## NiO2Zn (space group Pmmm)
r2SCAN meta-GGA results
net spin moment: 0.0 μB/atom

## CuKS3U (space group Cmcm)
DFT (PBEsol) results
net spin moment: 0.3 μB/atom

## AlNiTcTi (space group F-43m), cell parameters taken from TiTcPtAl
MS2 results
net spin moment: 0.0 μB/atom

## CsCrSO6 (space group P312), spins up-up-down
GAM results
net spin moment: 0.0 μB/atom

## L12 Fe3Ga, 120° magnetically ordered state
r2SCAN meta-GGA results
net spin moment: 0.0 μB/atom

## Al4Co3Ni (space group Im-3m), cell parameters taken from Co3PtAl4
MS-B86bl results
net spin moment: 0.2 μB/atom

## CrMo3N4 (space group R-3m)
DFT-LDA results
remark: doubtful
net spin moment: 0.3 μB/atom

## Cl4CrLi2 (space group C2/m)
r2SCAN meta-GGA results
net spin moment: 0.0 μB/atom

## CoFe5Zn2 (space group Pbam)
LAK results
net spin moment: 1.9 μB/atom

## Sr2CoSbO6 (space group I4/m)
r2SCAN meta-GGA results
remark: not the ground state
net spin moment: 0.4 μB/atom

## Pd3Pt3V2 (space group Fmmm)
OFR2 results
net spin moment: 0.3 μB/atom

## CoFeMnPt (space group Imm2), -3.6% uniaxial deformation along [100], cell otherwise fixed
BEEF-vdW results
net spin moment: 0.0 μB/atom